DFT results

Q: What does DD-PBE0 + transition-state theory with r2SCAN prefactors give for a substitutional H on an O site in amorphous indium gallium oxide (In/Ga = 2/1) (mean over sites) (remark: a learned potential made the glass; not checked against measurements; in r2SCAN it would probably ionise first at some sites)?
A: The log10 hopping rate [s⁻¹], metal-bound H to OH, lowest-Ea hop, charge state +1, 100 °C is -2.9, the log10 hopping rate [s⁻¹], metal-bound H to OH, lowest-Ea hop, charge state +1, 250 °C is 1.7 and the log10 hopping rate [s⁻¹], metal-bound H to OH, lowest-Ea hop, charge state +1, 400 °C is 4.3.

Task: estimate the HISS + transition-state theory with r2SCAN prefactors result for interstitial H in amorphous In-Ga-Zn oxide (In:Ga:Zn = 1:2:1) (mean over sites) (remark: a learned potential made the glass; not checked against measurements).
Answer: log10(rate/s⁻¹) at T = 100 °C, Grotthuss-type proton hop from O to O with the lowest barrier, charge +1 2.4, log10(rate/s⁻¹) at T = 250 °C, Grotthuss-type proton hop from O to O with the lowest barrier, charge +1 5.4 and log10(rate/s⁻¹) at T = 400 °C, Grotthuss-type proton hop from O to O with the lowest barrier, charge +1 7.0

Task: estimate the HISS + transition-state theory with r2SCAN prefactors result for hydrogen interstitial defect in a-In-Ga-O, In/Ga = 3/1 (mean over sites) (remark: a learned potential made the glass; not checked against measurements; in r2SCAN it would probably ionise first at some sites).
Answer: log10 of the hop rate (s⁻¹) for the lowest-barrier H jump between metal atoms, charge state -1, 100 °C 2.3, log10 of the hop rate (s⁻¹) for the lowest-barrier H jump between metal atoms, charge state -1, 250 °C 5.3 and log10 of the hop rate (s⁻¹) for the lowest-barrier H jump between metal atoms, charge state -1, 400 °C 7.0

Q: What does HSE06 (relaxed in HSE06) + transition-state theory with r2SCAN prefactors give for an interstitial H2 molecule in amorphous Ga-Zn oxide (Ga:Zn = 5:1) (mean over sites beside voids) (remark: a learned potential made the glass; not checked against measurements)?
A: The common logarithm of the H2 → M–H + hydroxyl hop rate per second over the lowest barrier, q = 0, 100 °C is 0.6, the common logarithm of the H2 → M–H + hydroxyl hop rate per second over the lowest barrier, q = 0, 250 °C is 3.8 and the common logarithm of the H2 → M–H + hydroxyl hop rate per second over the lowest barrier, q = 0, 400 °C is 5.6.

Q: What does HISS + transition-state theory with r2SCAN prefactors give for interstitial hydrogen in amorphous indium gallium zinc oxide (In:Ga:Zn = 3:2:1) (mean over sites) (remark: a learned potential made the glass; not checked against measurements; only 14 of 32 sites gave a value; in r2SCAN it would probably ionise first at some sites; a larger cell would probably lower r2SCAN's barrier at some sites)?
A: The log10 hopping rate [s⁻¹], metal-bound H to OH, lowest-Ea hop, charge state -1, 100 °C is -1.0, the log10 hopping rate [s⁻¹], metal-bound H to OH, lowest-Ea hop, charge state -1, 250 °C is 3.0 and the log10 hopping rate [s⁻¹], metal-bound H to OH, lowest-Ea hop, charge state -1, 400 °C is 5.3.

Task: estimate the HISS + transition-state theory with r2SCAN prefactors result for a doubly H-occupied O vacancy in amorphous indium gallium zinc oxide (In:Ga:Zn = 1:3:2) (mean over sites) (remark: a learned potential made the glass; not checked against measurements).
Answer: log10 of the hop rate (s⁻¹) for the lowest-barrier H jump between metal atoms, charge state 0, 100 °C 2.8, log10 of the hop rate (s⁻¹) for the lowest-barrier H jump between metal atoms, charge state 0, 250 °C 5.5 and log10 of the hop rate (s⁻¹) for the lowest-barrier H jump between metal atoms, charge state 0, 400 °C 7.3

Q: What does HISS + transition-state theory with r2SCAN prefactors give for V_O in a-In-Ga-Zn-O (In:Ga:Zn = 5:1:3) (mean over sites) (remark: a learned potential made the glass; not checked against measurements)?
A: The log10 k_hop(100 °C) in s⁻¹, minimum-Em vacancy jump, vacancy charge +2 is 3.1, the log10 k_hop(250 °C) in s⁻¹, minimum-Em vacancy jump, vacancy charge +2 is 5.9 and the log10 k_hop(400 °C) in s⁻¹, minimum-Em vacancy jump, vacancy charge +2 is 7.5.

Q: What does HISS + transition-state theory with r2SCAN prefactors give for H interstitial defect in amorphous InGaZnO4 (mean over sites) (remark: a learned potential made the glass; not checked against measurements; only 18 of 64 sites gave a value; in r2SCAN it would probably ionise first at some sites; a larger cell would probably lower r2SCAN's barrier at most sites)?
A: The log10 hopping rate [s⁻¹], metal-bound H to OH, lowest-Ea hop, charge state -1, 100 °C is -4.9, the log10 hopping rate [s⁻¹], metal-bound H to OH, lowest-Ea hop, charge state -1, 250 °C is 0.3 and the log10 hopping rate [s⁻¹], metal-bound H to OH, lowest-Ea hop, charge state -1, 400 °C is 3.3.

Task: estimate the HSE06 + transition-state theory with r2SCAN prefactors result for a substitutional H on an O site in amorphous gallium zinc oxide (Ga/Zn = 1/5) (mean over sites) (remark: a learned potential made the glass; not checked against measurements).
Answer: log10 of the hop rate (s⁻¹) for the lowest-barrier H jump between metal atoms, charge state +1, 100 °C -5.8, log10 of the hop rate (s⁻¹) for the lowest-barrier H jump between metal atoms, charge state +1, 250 °C -0.3 and log10 of the hop rate (s⁻¹) for the lowest-barrier H jump between metal atoms, charge state +1, 400 °C 2.8

Task: estimate the HISS + transition-state theory with r2SCAN prefactors result for an O vacancy in amorphous In-Ga oxide (In:Ga = 1:5) (mean over sites) (remark: a learned potential made the glass; not checked against measurements).
Answer: log10 k_hop(100 °C) in s⁻¹, minimum-Em vacancy jump, vacancy charge +2 2.3, log10 k_hop(250 °C) in s⁻¹, minimum-Em vacancy jump, vacancy charge +2 5.4 and log10 k_hop(400 °C) in s⁻¹, minimum-Em vacancy jump, vacancy charge +2 7.1

Task: estimate the DD-PBE0 + transition-state theory with r2SCAN prefactors result for a doubly H-occupied O vacancy in amorphous indium gallium zinc oxide (In:Ga:Zn = 1:3:6) (mean over sites) (remark: a learned potential made the glass; not checked against measurements; a larger cell would probably lower r2SCAN's barrier at some sites).
Answer: log10 of the rate per second for two metal-bound H converting to H2, lowest-barrier path, charge 0, at 100 °C -4.9, log10 of the rate per second for two metal-bound H converting to H2, lowest-barrier path, charge 0, at 250 °C 0.3 and log10 of the rate per second for two metal-bound H converting to H2, lowest-barrier path, charge 0, at 400 °C 3.2

Task: estimate the HSE06 + transition-state theory with r2SCAN prefactors result for a single H2 molecule in an interstitial position in amorphous 1:1 Ga-Zn oxide (mean over sites beside voids) (remark: a learned potential made the glass; not checked against measurements).
Answer: common logarithm of the H2 → M–H + hydroxyl hop rate per second over the lowest barrier, q = 0, 100 °C 3.6, common logarithm of the H2 → M–H + hydroxyl hop rate per second over the lowest barrier, q = 0, 250 °C 6.0 and common logarithm of the H2 → M–H + hydroxyl hop rate per second over the lowest barrier, q = 0, 400 °C 7.2